| compound | symmetry | method | remark | hole mass (harmonic mean over directions) [m_e] |
|---|---|---|---|---|
| Mo3WO12 | Cm | SOGGA11 | doubtful | 1.944 |
| trigonal HfCe2O6 | P-3m1, No. 164 | LAK | - | 1.970 |